Computed values

| Compound | Case | Method | Remark | k$_{H}$/k$_{D}$ for the reverse reaction at 125 °C | k$_{H}$/k$_{D}$ for the reverse reaction at 400 °C |
|---|---|---|---|---|---|
| Si dangling bond back-bonded to three O atoms near the interface of SiO$_{2}$ on the polar (0001) and (000-1) faces of 4H-SiC | 4.6 Å into the amorphous SiO2 from interface 1, the Si face, (0001), of 4H-SiC against SiO2, total charge 0, reaction: Si-H + NH3 → Si-NH2 + H2 | r²SCAN + harmonic transition-state theory | one path at one site in one model; an end point may not be fully relaxed; only H's modes are counted; no tunnelling; not checked against measurements | 1.6 | 1.8 |
| regular O atom near the a-HfO$_{2}$/a-InGa$_{3}$Zn$_{2}$O$_{8}$ interface | 2.0 Å into the amorphous HfO2 from interface 1, total charge +1, reaction: O-H → H on another O, sought towards the channel's middle | r²SCAN + harmonic transition-state theory | one path at one site in one model; the products have a lower arrangement; only H's modes are counted; no tunnelling; not checked against measurements | 3.7 | 2.4 |
| SiO2 on Si0.75Ge0.25(001) strained to Si | Si dangling bond (backed by two Si and one Ge, a centre of the Pb family) near the interface, 0.9 Å into the Si0.75Ge0.25 from interface 1, total charge 0, reaction: Si-H + HF → Si-F + H2 | r²SCAN + harmonic transition-state theory | one path at one site in one model; the products have a lower arrangement; only H's modes are counted; no tunnelling; not checked against measurements | 2.0 | 2.0 |